Calculations on a C atom (in C9H17N2Zr; bonded to H, 2 C and Zr; one of 5 alike) of the adsorbed product of the step O-H* + ZrCp(NMe2)3 → O-Zr(C5H5)(NMe2)2* + HNMe2 on hydroxylated monoclinic HfO2(001) surface (7.6 bridging OH/nm²) (surface coverage 0.95 nm⁻²) with r2SCAN on r2SCAN+rVV10 geometries (remark: the product may have lower forms) yield a Bader charge of C (ground state) of -0.08 e, a Bader charge of C (with the core hole, counting its charge) of -1.28 e, an adsorbate's gain of Bader electrons with the core hole (which overstates the charge transfer) of 0.19 and a range of the initial-state C 1s shifts over the like atoms (highest less lowest) of 0.11 eV.

With r2SCAN on r2SCAN+rVV10 geometries, we obtain for a C atom (bonded to H, 2 C and Hf, and to Ru of the surface) of intact adsorbed Hf(MeCp)2Me(OMe) on adsorbate-free Ru(0001) (surface coverage 0.63 nm⁻²) (remark: partly dissociated, with a bond stretched by over 18%; at best metastable, as a reacted form is lower) a Bader charge of C (ground state) of -0.34 e, a Bader charge of C (with the core hole, counting its charge) of -1.29 e and an adsorbate's gain of Bader electrons with the core hole (which overstates the charge transfer) of 0.67.

With r2SCAN on r2SCAN+rVV10 geometries, we obtain for a C atom (in C4H12GaN2; bonded to 3 H and N; C-N 1.47 Å; one of 2 alike) of the adsorbed product of the step O-H* + Ga(NMe2)3 → O-Ga(NMe2)2* + HNMe2 on (0001) face of wurtzite-structure ZnO after hydroxylation, carrying 5.6 OH bridges per nm² (surface coverage 0.92 nm⁻²) (remark: the slab has an unscreened polarization field; the product may have lower forms) a Bader charge of C (ground state) of 0.32 e, a Bader charge of C (with the core hole, counting its charge) of -0.80 e, an adsorbate's gain of Bader electrons with the core hole (which overstates the charge transfer) of 0.16 and a range of the initial-state C 1s shifts over the like atoms (highest less lowest) of 0.08 eV.

Calculations on a C atom (bonded to 2 H, C and Zn; one of 2 alike) of intact adsorbed ZnEt2 on adsorbate-free Cu(111) (surface coverage 0.67 nm⁻²) with r2SCAN on r2SCAN+rVV10 geometries (remark: at best metastable, as a reacted form is lower) yield a Bader charge of C (ground state) of -0.32 e, a Bader charge of C (with the core hole, counting its charge) of -1.12 e, an adsorbate's gain of Bader electrons with the core hole (which overstates the charge transfer) of 0.48 and a range of the initial-state C 1s shifts over the like atoms (highest less lowest) of 0.09 eV.

With r2SCAN on r2SCAN+rVV10 geometries, we obtain for a C atom (bonded to H, O and 2 C) of intact adsorbed iPrOH on bare Cu2O(111) (coverage 0.81 per nm²) (remark: another termination may be more stable; the surface is metastable, as it has a lower form; includes a rearrangement of the slab) a Bader charge of C (ground state) of 0.43 e.

Calculations on C on O's site next to Ga on Zr's site in monoclinic ZrO2 (P21/c) (charge -3, on the O site with 4 Zr at 2.15 to 2.27 Å, atom: C with 1 Ga at 1.95 Å and 3 Zr at 2.18 to 2.21 Å, part of the defect) with r2SCAN yield a Bader charge of C (ground state) of -1.71 e.

With r2SCAN on r2SCAN+rVV10 geometries, we obtain for a C atom (in CH5OSi; bonded to 3 H and Si) of the adsorbed product of the step O-SiHMe(OEt)* + H2O → O-SiHMe(OH)* + EtOH (earlier: SiHMe(OEt)2 binds at O-H and loses OEt as EtOH) on a-SiO2 with OH coverage of 4.1 nm⁻² (surface coverage 0.69 nm⁻²) (remark: one small patch, and a learned potential made the glass; the surface is metastable, as it has a lower form; the product may have lower forms) a Bader charge of C (ground state) of -0.77 e, a Bader charge of C (with the core hole, counting its charge) of -1.41 e and an adsorbate's gain of Bader electrons with the core hole (which overstates the charge transfer) of 0.08.

Calculations on a C atom (in C4H10AlO; bonded to 3 H and Al) of the adsorbed product of the step AlMe2(OiPr) → AlMe(OiPr)* + Me* on adsorbate-free Pt(111) (surface coverage 0.94 nm⁻²) with r2SCAN on r2SCAN+rVV10 geometries (remark: the program warned about the relaxation's electronic state; the product may have lower forms) yield a Bader charge of C (ground state) of -0.71 e, a Bader charge of C (with the core hole, counting its charge) of -1.36 e and an adsorbate's gain of Bader electrons with the core hole (which overstates the charge transfer) of 0.46.

Calculations on a C atom (bonded to H and 2 C, and to Ru of the surface; one of 5 alike) of intact adsorbed NiCp2 on bare, unpassivated (110) RuAl (surface coverage 1.00 nm⁻²) with r2SCAN on r2SCAN+rVV10 geometries (remark: partly dissociated, with a bond stretched by over 18%) yield a Bader charge of C (ground state) of -0.26 e, a Bader charge of C (with the core hole, counting its charge) of -1.20 e, an adsorbate's gain of Bader electrons with the core hole (which overstates the charge transfer) of 0.90 and a range of the initial-state C 1s shifts over the like atoms (highest less lowest) of 0.59 eV.

With r2SCAN on r2SCAN+rVV10 geometries, we obtain for a C atom (bonded to 3 H and C; one of 6 alike) of intact adsorbed SiH2(NHtBu)2 on adsorbate-free Mo(110) (surface coverage 0.65 nm⁻²) (remark: at best metastable, as a reacted form is lower) a Bader charge of C (ground state) of 0.02 e, a Bader charge of C (with the core hole, counting its charge) of -1.12 e, an adsorbate's gain of Bader electrons with the core hole (which overstates the charge transfer) of 0.48 and a range of the initial-state C 1s shifts over the like atoms (highest less lowest) of 0.22 eV.

Calculations on a C atom (bonded to 3 H and C; one of 6 alike) of intact adsorbed Ti(OiPr)4 on pristine C54 TiSi2(001) (surface coverage 0.64 nm⁻²) with r2SCAN on r2SCAN+rVV10 geometries (remark: the thin slab distorts; the surface is metastable, as it has a lower form) yield a Bader charge of C (ground state) of 0.05 e and a range of the initial-state C 1s shifts over the like atoms (highest less lowest) of 0.10 eV.

With r2SCAN on r2SCAN+rVV10 geometries, we obtain for a C atom (in C11H24HfN3; bonded to H, 2 C and Hf; one of 5 alike) of reacted HfCp(NMe2)3 (turned into C11H24HfN3 (with H from the slab, on O)) on β-Si3N4(0001) surface with 6.0 OH and 6.0 NH groups per nm² (surface coverage 0.67 nm⁻²) (remark: the surface is metastable, as it has a lower form; other products may be lower) a Bader charge of C (ground state) of -0.12 e, a Bader charge of C (with the core hole, counting its charge) of -1.27 e, an adsorbate's gain of Bader electrons with the core hole (which overstates the charge transfer) of 0.08 and a range of the initial-state C 1s shifts over the like atoms (highest less lowest) of 0.19 eV.

With r2SCAN, we obtain for the (C_Si + Al_Si) complex in 4H-SiC (P63mc) (4H structure, charge state -1, at the silicon site coordinated by 4 carbon atoms at 1.88 to 1.89 Å) a Bader charge of C (one atom 1.0 Å from the defect's centre) of -2.02 e, a Bader charge of C (one atom 1.5 Å from the defect's centre) of 0.09 e, a Bader charge of C (mean over 2 atoms 2.3 Å from the defect's centre) of -2.02 e, a Bader charge of C (mean over 2 atoms 2.5 Å from the defect's centre) of -2.79 e, a Bader charge of Si (mean over 4 atoms 2.6 Å from the defect's centre) of 2.71 e and a Bader charge of C (one atom 3.1 Å from the defect's centre) of -2.02 e.

Calculations on a C atom (bonded to 3 H and C; one of 3 alike) of intact adsorbed AlEt3 on clean (101) face of TiO2 in the anatase structure (surface coverage 0.86 nm⁻²) with r2SCAN on r2SCAN+rVV10 geometries (remark: at best metastable, as a reacted form is lower) yield a Bader charge of C (ground state) of -0.01 e, a Bader charge of C (with the core hole, counting its charge) of -1.07 e, an adsorbate's gain of Bader electrons with the core hole (which overstates the charge transfer) of 0.11 and a range of the initial-state C 1s shifts over the like atoms (highest less lowest) of 0.09 eV.

Calculations on a C atom (bonded to H and 2 C, and to 3 Ta of the surface; one of 2 alike) of intact adsorbed HfCp(NMe2)3 on bare Ta(110) (coverage 0.81 per nm²) with r2SCAN on r2SCAN+rVV10 geometries (remark: partly dissociated, with a bond stretched by over 18%) yield a Bader charge of C (ground state) of -0.51 e, a Bader charge of C (with the core hole, counting its charge) of -1.24 e, an adsorbate's gain of Bader electrons with the core hole (which overstates the charge transfer) of 0.79 and a range of the initial-state C 1s shifts over the like atoms (highest less lowest) of 0.11 eV.

Calculations on a C atom (bonded to 3 H and N; one of 4 alike) of intact adsorbed Hf(NEtMe)4 on clean, distorted cubic TaN(100) surface (surface coverage 0.65 nm⁻²) with r2SCAN on r2SCAN+rVV10 geometries (remark: the thin slab distorts; the surface is metastable, as it has a lower form; the hole is probably overscreened in this small cell) yield a Bader charge of C (with the core hole, counting its charge) of -0.82 e and an adsorbate's gain of Bader electrons with the core hole (which overstates the charge transfer) of 0.59.

With r2SCAN on r2SCAN+rVV10 geometries, we obtain for a C atom (in a molecule with no bond to the surface; bonded to N and 3 C; one of 2 alike) of intact adsorbed SiH2(NHtBu)2 on hydroxylated α-Al2O3 (0001) facet with bridge-bonded OH at a surface concentration of 15.3/nm² (surface coverage 0.73 nm⁻²) a Bader charge of C (ground state) of 0.42 e, a Bader charge of C (with the core hole, counting its charge) of -0.69 e and an adsorbate's gain of Bader electrons with the core hole (which overstates the charge transfer) of 0.07.

With r2SCAN, we obtain for an added C atom (bonded to 2 O at 1.27 to 1.30 Å and 1 N at 1.32 Å; 1.3 Å outside the electrode's outer plane) at interstitial C (1.3 Å outside the electrode's outer plane) in a stack of TiN(001)/m-ZrO2(010)/TiN(001) stack with 5.5 extra O atoms per nm² (remark: one small model of the interface) a Bader charge of C (ground state) of 2.04 e.

Calculations on a C atom (bonded to H and 2 C; one of 3 alike) of adsorbed RuCp2 (with a ligand detached from its metal) on bare, unpassivated (10-10) AlN (surface coverage 1.08 nm⁻²) with r2SCAN on r2SCAN+rVV10 geometries (remark: partly dissociated, with a bond stretched by over 18%) yield a Bader charge of C (ground state) of -0.15 e, a Bader charge of C (with the core hole, counting its charge) of -1.22 e, an adsorbate's gain of Bader electrons with the core hole (which overstates the charge transfer) of 0.23 and a range of the initial-state C 1s shifts over the like atoms (highest less lowest) of 0.09 eV.

With r2SCAN on r2SCAN+rVV10 geometries, we obtain for a C atom (in C2H6GaO; bonded to 2 H, C and Ga) of the adsorbed product of the step O-GaEt2* + H2O → O-GaEt(OH)* + C2H6 (earlier: GaEt3 binds at O-H and loses Et as C2H6) on hydroxylated rutile-phase SnO2(110) with 4.7 on-top OH and 4.7 bridging OH per square nanometre (surface coverage 0.78 nm⁻²) (remark: the product may have lower forms) a Bader charge of C (ground state) of -0.34 e, a Bader charge of C (with the core hole, counting its charge) of -1.18 e and an adsorbate's gain of Bader electrons with the core hole (which overstates the charge transfer) of 0.18.

With r2SCAN on r2SCAN+rVV10 geometries, we obtain for a C atom (bonded to O and 2 C; one of 2 alike) of intact adsorbed acetylacetone (enol) on bare, unpassivated (110) In0.5Ga0.5As (surface coverage 0.69 nm⁻²) (remark: the alloy is an ordered stand-in) a Bader charge of C (ground state) of 0.59 e.

Calculations on a C atom (in C7H11HfN; bonded to H, 2 C and Hf; one of 5 alike) of the adsorbed product of the step O-H* + O-Hf(C5H5)(NMe2)2* → (O)2Hf(C5H5)(NMe2)* + HNMe2 (earlier: HfCp(NMe2)3 binds at O-H and loses NMe2 as HNMe2) on (0001) face of hexagonal-phase La2O3 after hydroxylation, with OH at an areal density of 10.0 nm⁻² (surface coverage 0.83 nm⁻²) with r2SCAN on r2SCAN+rVV10 geometries (remark: one of several forms of this termination; the surface is metastable, as it has a lower form; the product may have lower forms) yield a Bader charge of C (ground state) of -0.16 e and a range of the initial-state C 1s shifts over the like atoms (highest less lowest) of 0.12 eV.

Calculations on a C atom (in C4F6; bonded to 2 F and C, and to N of the surface; one of 2 alike) of reacted hexafluorobutadiene (turned into C4H4F6N2 (with H4N2 from the slab, on Si)) on (2×1)-reconstructed Si(100) surface with one Si–NH2 and one Si–H per dimer, all Si–NH2 on the same side of the row (surface coverage 0.85 nm⁻²) with r2SCAN on r2SCAN+rVV10 geometries (remark: other products may be lower) yield a Bader charge of C (ground state) of 1.57 e, a Bader charge of C (with the core hole, counting its charge) of 0.48 e, an adsorbate's gain of Bader electrons with the core hole (which overstates the charge transfer) of 0.94 and a range of the initial-state C 1s shifts over the like atoms (highest less lowest) of 0.21 eV.

With r2SCAN, we obtain for a C_i center in Al3 Ni2 (P-3m1) (alternative low-energy C site with 5 Al neighbours, off-lattice Ni relaxation, 0.71 Å from the closest ideal Ni position) a Bader charge of C of -2.67 e and a Bader volume of C of 19.6 Å³.

Calculations on a C atom (in a molecule with no bond to the surface; bonded to H, 2 C and Co; one of 5 alike) of intact adsorbed CoCp(CO)2 on a-InGaZnO4 with OH coverage of 6.9 nm⁻² (surface coverage 0.86 nm⁻²) with r2SCAN on r2SCAN+rVV10 geometries (remark: one small patch, and a learned potential made the glass; the surface is metastable, as it has a lower form) yield a Bader charge of C (ground state) of -0.06 e, a Bader charge of C (with the core hole, counting its charge) of -1.24 e, an adsorbate's gain of Bader electrons with the core hole (which overstates the charge transfer) of 0.08 and a range of the initial-state C 1s shifts over the like atoms (highest less lowest) of 0.34 eV.

With r2SCAN on r2SCAN+rVV10 geometries, we obtain for a C atom (in C2H5Ga; bonded to 2 H, C and Ga) of reacted GaEt3 (split into C2H5Ga (on Pd) and 2 × C2H5 (on Pd)) on bare Pd(111) (coverage 0.95 per nm²) (remark: other products may be lower) a Bader charge of C (ground state) of -0.36 e, a Bader charge of C (with the core hole, counting its charge) of -1.15 e and an adsorbate's gain of Bader electrons with the core hole (which overstates the charge transfer) of 0.81.

With r2SCAN on r2SCAN+rVV10 geometries, we obtain for a C atom (in C2H6Ga; bonded to 3 H and Ga; one of 2 alike) of reacted GaMe3 (split into C2H6Ga (on Ge) and CH3 (on Si)) on adsorbate-free (100) surface of Si0.5Ge0.5 with p(2×2)-ordered tilted dimers (surface coverage 0.82 nm⁻²) (remark: one random arrangement of the alloy; other products may be lower) a Bader charge of C (ground state) of -0.44 e, a Bader charge of C (with the core hole, counting its charge) of -1.24 e, an adsorbate's gain of Bader electrons with the core hole (which overstates the charge transfer) of 0.35 and a range of the initial-state C 1s shifts over the like atoms (highest less lowest) of 0.06 eV.

Calculations on a C atom (bonded to H, N and 2 C; one of 2 alike) of intact adsorbed SiH3(NiPr2) on adsorbate-free W(110) (surface coverage 0.88 nm⁻²) with r2SCAN on r2SCAN+rVV10 geometries (remark: partly dissociated, with a bond stretched by over 18%; at best metastable, as a reacted form is lower; the hole is probably overscreened in this small cell; a charge-transfer final state, so the main line may lie higher) yield a Bader charge of C (with the core hole, counting its charge) of -0.72 e and an adsorbate's gain of Bader electrons with the core hole (which overstates the charge transfer) of 0.43.

With r2SCAN on r2SCAN+rVV10 geometries, we obtain for a C atom (in C2F3O2; bonded to 2 O and C) of the adsorbed product of the step OH* + CF3COOH → O2CCF3* + H2O on OH-terminated bixbyite In2O3(111) with a bridging OH density of 3.4 nm⁻² (surface coverage 0.56 nm⁻²) (remark: the product may have lower forms) a Bader charge of C (ground state) of 1.82 e.